DFT results

| Formula | Symmetry | Case | Theory | Remark | Result |
|---|---|---|---|---|---|
| 4H-carborundum | P63mc, hexagonal | iridium in an interstitial position, 4H polytype, charge +2, spin 1/2, about Cs symmetry | PBEsol on HSE06 geometries | this charge is never the stable one; sensitive to the k-mesh | integrated spin density summed over all C sites 0.31 electrons; integrated spin density summed over all Ir sites 0.37 electrons; integrated spin density summed over all Si sites 0.33 electrons |
| diamond (carbon) | - | pair made of sulfur on a lattice site and nitrogen on a lattice site, charge 0, spin 1/2, about Cs symmetry | HSE06 | this charge is never the stable one | integrated spin density summed over all C sites 0.71 electrons; integrated spin density summed over all N sites 0.02 electrons; integrated spin density summed over all S sites 0.27 electrons |
| beta-gallium sesquioxide | - | pair made of a magnesium-on-gallium substitution and a carbon-on-oxygen substitution, charge 0, spin 1/2, on the O site with 3 Ga at a mean 1.91 Å and the Ga site with 6 O at a mean 2.00 Å, about C1 symmetry | PBEsol on HSE06 geometries | - | integrated spin density summed over all C sites 0.65 electrons; integrated spin density summed over all Ga sites 0.05 electrons; integrated spin density summed over all Mg sites 0.03 electrons; integrated spin density summed over all O sites 0.26 electrons |